LaF₃(0001), ligand transfer F* + MoO2Cl2 → Cl* + MoO2FCl, which hands Cl to a top La atom (originally bonded to 9 F), simulation cell with a 1.33 nm² cross-section parallel to the surface
functional: HSE06-D3(BJ)//r2SCAN+rVV10
remark: not checked against measurements
energy of the most strongly bound state found relative to the separated reactants: -1.58 eV

fivefold site of ScF₃(100), ligand transfer F* + TiCl4 → Cl* + TiFCl3, which hands Cl to a top Sc atom (originally bonded to 5 F), simulation cell with a 1.62 nm² cross-section parallel to the surface
functional: r2SCAN+rVV10
remark: not checked against measurements
energy of the most strongly bound state found relative to the separated reactants: -1.98 eV
ΔEr from the lowest-energy bound state found to the separated products: 1.80 eV